{"compound": "aqueous reaction Si(CH3)2(OSiH3)(C(CH3)3) + H3PO4 → Si(CH3)2(C(CH3)3)(OP(O)(OH)2) + SiH3(OH)", "system": "non-ionized species at 1 mol·L⁻¹ in pure water, solvent not modeled explicitly", "method": "PBE0-D3(BJ)/SMD//B3LYP-D4", "remark": "checked against only a few measurements", "Gibbs energy of reaction at 25 °C [kJ/mol]": -2.3}
{"compound": "tantalum disilicide (TaSi₂)", "space_group": "P6₂22, No. 180", "system": "V_Si–C complex, 5 Si and 5 Ta around the carbon atom", "method": "r²SCAN", "vibrational energy ħω of C in the fixed host (lowest of three modes) [meV]": 17, "vibrational energy ħω of C in the fixed host (middle of three modes) [meV]": 24, "vibrational energy ħω of C in the fixed host (highest of three modes) [meV]": 39}
{"compound": "molybdenum monocarbide (MoC)", "space_group": "P6̄m2, No. 187", "system": "Mo-site Mg (MgMo), chemical potentials bounded by the elemental phases or spontaneous vacancy formation, competing compounds not considered", "method": "r²SCAN", "remark": "not checked against measurements", "solution energy (Mo-rich, Mg from bulk Mg) [eV]": 3.52, "solution energy (C-rich, Mg from bulk Mg) [eV]": 3.09}
{"compound": "bare Ti(0001) substrate", "system": "ordered monolayer of the amine C6H7N (R-NH2 → RNH2*, R = phenyl), grafting density 4.49 molecules/nm², 2 per simulation cell", "method": "rev-vdW-DF2", "remark": "this kind of calculation missed its lab check; r2SCAN+rVV10's magnetism here may be an artefact; such changes were mostly too negative; not every molecule is bonded to the surface; a ring has leant over, and binds through its carbons; without spin, though the layer may be magnetic", "change in work function on coating [eV]": -1.80}
{"compound": "periodic (001) heterostructure of alternating SrTiO₃ and SrZrO₃ perovskite layers", "system": "3/1 periodicity in cation planes, stress-free cell of Pc symmetry", "method": "HSE06 on r²SCAN+rVV10 geometries", "remark": "not checked against measurements; its symmetry isn't settled", "theoretical band gap [eV]": 3.78}
{"compound": "zinc-blende InP", "space_group": "F-43m", "system": "interstitial Al, charge +2, 1 unpaired electron, no free-carrier scattering, 1e20 defects/cm³, 300 K, relaxation-time approximation", "method": "PBEsol (partly with r²SCAN force constants) + T-matrix and Boltzmann transport", "remark": "the same calculation in r2SCAN missed its lab check on dopants that give free carriers; the defect's scattering is probably a little low; leaves out scattering by the defect's spin or reorientation", "phonon frequency (below which 50% of the heat is carried) [THz]": 1.0, "phonon mean free path (below which 50% of the heat is carried) [nm]": 590}
{"compound": "gas-phase dissociation CoCp(CO)(py)⁺ → CoCp(CO) + pyridine⁺", "system": "py: pyridine", "method": "ωB97M-V//ωB97X-D3(BJ)", "remark": "not checked against measurements", "dissociation energy at 0 K [eV]": 4.26}
{"compound": "surface step SiH₃CH₃(ads) → CH₃(ads) + SiH₃(ads) on Co/Si-terminated CoSi(100) with a preadsorbed Cl coverage of 8.5 nm⁻²", "system": "surface cell area 1.17 nm²", "method": "rev-vdW-DF2", "remark": "this method missed its lab check on clean surfaces' barriers; the surface itself rearranges; the saddle has no imaginary mode on a rigid slab; the layer rearranges into a higher form than its reference, and a lower one may exist", "activation barrier from the adsorbed reactant [eV]": 2.74, "reverse activation barrier from the separately adsorbed products [eV]": 1.46}
{"compound": "antiparallel bilayer of CdI2-type ZnCl2 on PtS2 midway between AbC AcB and AbC BaC stacking", "system": "anion positions in capital letters, lowest plane first, strained to remove the lattice mismatch", "method": "HSE06-D3(BJ) on r²SCAN+rVV10 geometries", "remark": "not checked against measurements", "electrostatic potential step (vacuum above minus below) [mV]": 106.3}
{"compound": "Ge-doped α-Ga₂O₃ (R-3c) with 3.12% of the Ga sites substituted (1.3×10²¹ cm⁻³)", "system": "without spin-orbit coupling, periodic arrangement of neutral dopant atoms, undoped bulk r2SCAN cell dimensions", "method": "LAK on r²SCAN geometries", "remark": "the same calculation in HSE06 missed its lab check", "theoretical change in the band gap on doping (between the host-like band edges) [eV]": -0.099}
{"compound": "bare Ir(111) substrate", "system": "ordered monolayer of the thiol C6HF5S (R-SH → RS* + ½ H2, R = pentafluorophenyl), grafting density 3.93 molecules/nm², 2 per simulation cell", "method": "rev-vdW-DF2", "remark": "not checked against measurements", "work function of the uncoated surface [eV]": 5.80}
{"compound": "bare Ni(111)", "system": "ordered monolayer of the phosphonic acid C12H27O3P (R-PO(OH)2 → RPO3* + H2, R = dodecyl), 3.85 molecules per nm², 1 per cell", "method": "BEEF-vdW on rev-vdW-DF2 geometries", "remark": "this kind of calculation missed its lab check; such changes were mostly too negative", "change in work function on coating [eV]": -0.46}
{"compound": "MoCl₅ on the CH₃-modified Mo₃Si(110) slab (silicon termination, initial CH₃ surface density 5.9 per nm²)", "system": "surface cell area 1.35 nm²", "method": "RPBE//rev-vdW-DF2", "remark": "the same calculation in rev-vdW-DF2 missed its lab check on clean surfaces; the layer rearranges into a higher form than its reference, and a lower one may exist", "adsorption energy (negative if bound) [eV]": 0.91}
{"compound": "silicon carbodiimide nitride (Si₂CN₄)", "space_group": "Aea2, No. 41", "system": "N-site Se (SeN), site 8b, first coordination shell 1 × C, average site–C distance 1.21 Å", "method": "HSE", "remark": "this method missed its lab check on levels", "emission width at 300 K (electron capture at charge +1) [eV]": 0.96}
{"compound": "bare Mo(110)", "system": "one impact of a neutral 50 eV Ar atom, incident along the normal, aimed at a point 0.1 Å from the highest Mo atom, on a line that passes 0.10 Å from Mo at the top and 1.47 Å from Mo 2.1 Å below the top, slab at 0 K", "method": "r²SCAN molecular dynamics", "remark": "not checked against measurements; not converged with the k-mesh; one trajectory, not a mean", "number of the slab's bonds left broken (between the atoms that remain, after relaxing)": 16, "number of new bonds in the slab (between the atoms that remain, after relaxing)": 10}
{"compound": "amorphous mixed oxide of indium, gallium and zinc in the atomic proportions 4:1:1", "system": "In atom (neighbours O at 2.04, 2.09, 2.11, 2.21 and 2.38 Å; nearest metal Zn at 3.13 Å; 2.57 Å from the defect) at interstitial H (charge +1; as a hydroxyl; nearest metals In at 2.6 Å, In at 2.7 Å, In at 2.7 Å, In at 3.0 Å and In at 3.1 Å)", "method": "HSE06 on r²SCAN geometries", "remark": "such values missed their lab check, which had only other elements; a learned potential made the glass", "quadrupole coupling C_Q of ¹¹⁵In [MHz]": 365, "field-gradient asymmetry η": 0.76}
{"compound": "amorphous In-Ga-Zn oxide (In:Ga:Zn = 5:1:3)", "system": "O atom (bonded to 3 In and 1 Zn at 2.01 to 2.36 Å), defect-free, quenched sample 6", "method": "r²SCAN with semicore states", "remark": "such values missed their lab check; a learned potential made the glass", "quadrupole coupling C_Q of ¹⁷O [MHz]": -2.88}
{"compound": "the reaction MoH2Cp2* → MoH2(cyclo[CCHCHCHCH])(Cp)* + H* on Si-terminated tetragonal MoSi2(112) precovered with 19.4 Mo per nm²", "system": "1.65 nm² cell", "method": "harmonic transition-state theory on rev-vdW-DF2", "remark": "this method missed its lab check on clean surfaces' barriers; may be too fast, as any rise to the separated fragments isn't counted", "log10 of the reaction probability per collision from the gas (300 °C)": 0.0}
{"compound": "alpha-alumina", "space_group": "R3̄c, No. 167", "system": "pair made of Al-site La and Al-site Zn (LaAl–ZnAl), charge -1, atom: O with 2 Al at 1.78 to 1.88 Å, 1 Zn at 2.07 Å and 1 La at 2.12 Å, 2.1 Å from the defect", "method": "r²SCAN", "Bader charge of O (ground state) [e]": -1.51, "change in the Bader charge of O (from the perfect crystal) [e]": 0.17}
{"compound": "gaseous Pd(NH2)(hfac)", "system": "name: amido(hexafluoroacetylacetonato)palladium", "method": "G0W0@ωB97X-D3(BJ)//ωB97X-D3(BJ)", "remark": "not checked against measurements", "binding energy of occupied level 13 (counted from the highest, with levels of like energy grouped) [eV]": 16.1, "binding energy of occupied level 14 (counted from the highest, with levels of like energy grouped) [eV]": 16.1, "binding energy of occupied level 15 (counted from the highest, with levels of like energy grouped) [eV]": 16.4, "binding energy of occupied level 16 (counted from the highest, with levels of like energy grouped) [eV]": 16.8, "binding energy of occupied level 17 (counted from the highest, with levels of like energy grouped) [eV]": 17.1, "binding energy of occupied level 18 (counted from the highest, with levels of like energy grouped) [eV]": 17.1}
{"compound": "the reaction Ti(CH3)Cl3* → TiCl3* + CH3* on Si-terminated C49-TiSi2(021) (axes a < c < b)", "method": "harmonic transition-state theory on rev-vdW-DF2", "remark": "this method missed its lab check on barriers; an adsorbed state has a lower form, perhaps behind a barrier; DFT didn't follow the whole path", "log10 of the forward rate constant in s⁻¹ (200 °C)": 7.3, "log10 of the forward rate constant in s⁻¹ (300 °C)": 8.1, "log10 of the forward rate constant in s⁻¹ (400 °C)": 8.6}
{"compound": "gaseous IrCp(py)", "system": "name: (cyclopentadienyl)(pyridine)iridium", "method": "binary-encounter-Bethe (BEB) theory on G0W0 levels//ωB97X-D3(BJ)", "remark": "not checked against measurements", "peak total electron-impact ionization cross section [Å²]": 34.0, "electron energy at the peak of the ionization cross section [eV]": 71}
{"compound": "interstitial H in amorphous In-W oxide (In:W = 5:1)", "system": "mean over sites", "method": "r²SCAN", "remark": "a learned potential made the glass; not checked against measurements", "lowest single-hop barrier (charge +1, the proton moves to another O) [eV]": 0.78}
{"compound": "β-gallium oxide", "space_group": "C2/m, No. 12", "system": "pair made of O-site C and Ga-site Si (CO–SiGa), charge 0, spin 1/2, on the Ga site with 4 O at a mean 1.84 Å and the O site with 3 Ga at a mean 1.87 Å, about C1 symmetry, nucleus: O with 1 Si at 1.68 Å and 2 Ga at 2.05 to 2.15 Å, 2.81 Å from the atom with the most spin", "method": "HSE", "net p spin on the atom (in its PAW sphere) [electrons]": 0.010}